Computed values

Formula, Space group, Method, Calculated band gap [eV], lab value
CaHfO3, Cmcm, r2SCAN+rVV10, 3.58, -
Cu2Co2SnS5, C2, DFT-r2SCAN, 0.75, -
SrTh2I6, C2/m, DFT-HSE06, 0.82, -
ordered Mg0.25Hg0.75Se, P-43m, DFT-HSE06, 0.76, -
Na2ZnS2, Ibam, r2SCANh, 3.71, -
Cs2ZnPdCl6, Fm-3m, DFT-r2SCAN, 0.31, -
Ac2O2(NO3)I, P4bm, DFT-HSE06, 3.41, -
Cs2BeMn2Te4, Ibam, DFT-HSE06, 2.88, -
tetragonal AgGaS2, -, HSEsol, 2.18, band gap = 2.56 eV
KPSe2S, Immm, DFT-HSE06, 1.90, -
Sr3MgTa2O9, P-3m1, DFT-r2SCAN, 3.87, -
Mn3Al, Fm-3m, DFT-r2SCAN, 0.00, -